Simulation summary

gas-phase reaction HfCpCl3 + SiF(OH)(OSiH3)2 → Hf(OSiF(OSiH3)2)Cl3 + CpH, second reactant: a molecular model of a silanol beside a fluoride; surface modeled: silica by transition-state theory with Eckart tunneling on ωB97M-V//ωB97X-D3(BJ) (remark: not checked against measurements; another of the model's groups binds in the highest saddle, which may lie too low) -> log10 of the high-pressure-limit rate constant (cm³ molecule⁻¹ s⁻¹) at 100 °C -26.1, log10 of the high-pressure-limit rate constant (cm³ molecule⁻¹ s⁻¹) at 200 °C -24.5, log10 of the high-pressure-limit rate constant (cm³ molecule⁻¹ s⁻¹) at 300 °C -23.4, log10 of the high-pressure-limit rate constant (cm³ molecule⁻¹ s⁻¹) at 400 °C -22.6
ZrN (space group Fm-3m), interstitial Cl, Cl takes a site of N and pushes that atom out, under 1 bar of Cl2, if no compound forms by RPBE on rescaled r2SCAN geometries (remark: not checked against measurements; the small cell strains the interstitial, raising its energy) -> log₁₀ ceq (dissolved Cl atoms per host atom, T = 100 °C) -94.4, log₁₀ ceq (dissolved Cl atoms per host atom, T = 400 °C) -54.3, log₁₀ ceq (dissolved Cl atoms per host atom, T = 800 °C) -35.6